{"compound": "Fe2Cr(PO4)3", "space_group": "R-3c", "method": "r²SCAN+U", "formation energy [eV/atom]": -2.25}
{"compound": "Ca2Pd4GaSb3", "space_group": "P-4m2", "method": "r2SCAN meta-GGA", "states at the Fermi level [per eV per atom]": 0.48}
{"compound": "ZnBeSe2", "space_group": "P3m1", "method": "r2SCAN meta-GGA", "mean Bader charge (Zn) [e]": 0.82, "mean Bader charge (Be) [e]": 1.64, "mean Bader charge (Se) [e]": -1.23}
{"compound": "Y3Zn3Ga8", "space_group": "Immm", "method": "r2SCAN meta-GGA", "plasma frequency [eV]": 4.23, "rms Fermi velocity [×10⁵ m/s]": 6.28, "resistivity times mean free path [×10⁻¹⁶ Ω m²]": 18.9, "lowest plasma frequency [eV]": 3.93, "highest plasma frequency [eV]": 4.56, "resistivity times mean free path along best axis [×10⁻¹⁶ Ω m²]": 16.3}
{"compound": "TiPtCuAu", "space_group": "I-4m2", "method": "r2SCAN meta-GGA", "absorption of a small sphere in water (400 to 700 nm) [μm²/μm³]": 9.0, "absorption of a small sphere in water (700 to 1350 nm) [μm²/μm³]": 3.9}
{"compound": "Mg4PdGa2", "space_group": "Cmmm", "method": "r2SCAN meta-GGA", "plasma frequency [eV]": 5.84, "rms Fermi velocity [×10⁵ m/s]": 9.76, "resistivity times mean free path [×10⁻¹⁶ Ω m²]": 14.8, "lowest plasma frequency [eV]": 4.85, "highest plasma frequency [eV]": 7.14, "resistivity times mean free path along best axis [×10⁻¹⁶ Ω m²]": 10.7}
{"compound": "K3PrSb2O6", "space_group": "P-3m1", "method": "r2SCAN meta-GGA", "remark": "4f levels left out", "calculated band gap [eV]": 3.31}
{"compound": "CrUOSe2", "space_group": "C2/m", "method": "r2SCAN meta-GGA", "mean Bader basin volume (Cr) [Å³]": 10.5, "mean Bader basin volume (U) [Å³]": 19.2, "mean Bader basin volume (O) [Å³]": 11.8, "mean Bader basin volume (Se) [Å³]": 25.3}
{"compound": "CeNi2Al5", "space_group": "Immm", "method": "r2SCAN meta-GGA", "field gradient Vzz (Ni) [×10²¹ V/m²]": 1.93, "field gradient's asymmetry (Ni)": 0.48, "quadrupole coupling size (Ni) [MHz]": 7.57, "highest NQR line (Ni) [MHz]": 3.93}
{"compound": "Sr3(SeO3)2I2", "space_group": "C2", "method": "r²SCAN shifted to the HSE06 gap", "onset of direct absorption at 1 per μm [eV]": 5.31, "calculated onset above band gap [eV]": 0.13, "onset of direct absorption at 10 per μm [eV]": 5.41, "direct absorption at 589 nm [per μm]": 0.00, "efficiency of an ideal solar cell 0.5 μm thick by direct absorption [%]": 0.0}
{"compound": "RaThBi2", "space_group": "R-3m", "method": "HSE06 hybrid DFT", "calculated band gap [eV]": 0.27}
{"compound": "Na2Tl2IrO6", "space_group": "C2/m", "method": "r2SCAN meta-GGA", "field gradient Vzz (Na) [×10²¹ V/m²]": -1.12, "field gradient's asymmetry (Na)": 0.07, "quadrupole coupling size (Na) [MHz]": 2.82, "highest NQR line (Na) [MHz]": 1.41, "field gradient Vzz (Tl) [×10²¹ V/m²]": 23.2, "field gradient's asymmetry (Tl)": 0.10}
{"compound": "BaFeF6", "space_group": "I4/mmm", "method": "r²SCAN+U", "field gradient Vzz (Ba) [×10²¹ V/m²]": 9.53, "field gradient's asymmetry (Ba)": 0.00, "quadrupole coupling size (Ba) [MHz]": 54.4, "highest NQR line (Ba) [MHz]": 27.2, "field gradient Vzz (Fe) [×10²¹ V/m²]": 9.25, "field gradient's asymmetry (Fe)": 0.00}
{"compound": "NbFeP2", "space_group": "Pnma", "method": "r2SCAN meta-GGA", "elastic constant (C44) [GPa]": 128, "elastic constant (C55) [GPa]": 89.7, "elastic constant (C66) [GPa]": 153}
{"compound": "RhPt3Ga", "space_group": "Cmcm", "method": "r2SCAN meta-GGA", "mean Bader basin volume (Rh) [Å³]": 14.2, "mean Bader basin volume (Pt) [Å³]": 16.4, "mean Bader basin volume (Ga) [Å³]": 10.3}
{"compound": "TiNb2Si6", "space_group": "C222", "method": "r2SCAN meta-GGA", "mean Bader basin volume (Ti) [Å³]": 9.7, "mean Bader basin volume (Nb) [Å³]": 13.7, "mean Bader basin volume (Si) [Å³]": 15.4}